formula & symmetry & case & theory & remark & classical (Franck-Condon) emission energy for radiative electron capture at charge +6 [eV] \\
\hline
monoclinic HfO2 & P21/c & Se on O's site, on the O site with 4 Hf neighbours at a mean 2.20 Å, net spin 0 μB at charge +6 and 1 μB at charge +5, in a metastable form at charge +6 & r2SCAN meta-GGA & it has rearranged away from the named sites; one charge is never the lowest (negative U); an unsure charge correction; one charge would lose its carrier to a band; such energies were too low in their lab check & 1.94 \\